First-principles data

## reaction Rh(C2H4)2(acac)* → Rh(CH3C(O)CHC(CH2)O)(C2H4)2* + H* on Rh(211) precovered with 7.9 NH per nm², 1.78 nm² cell, acac: acetylacetonate
RPBE//rev-vdW-DF2 results
remark: the reactant is unbound in this method, so this means little
activation barrier from the adsorbed reactant: 1.39 eV

## reaction MoHCp(CO)3* → MoHCp(CO)2* + CO* on Mo(110) precovered with 1.7 (Cp) per nm², simulation cell of 1.75 nm² in the surface plane
optB88-vdW//rev-vdW-DF2 results
remark: the same calculation in rev-vdW-DF2 missed its lab check on clean surfaces' barriers; an adsorbed state may be short-lived; it may split as it lands; an earlier saddle may be higher
activation barrier from the adsorbed reactant: 0.13 eV